1. TiTaGe₂ in R3̄m: PBE ΔHf -0.21 eV atom⁻¹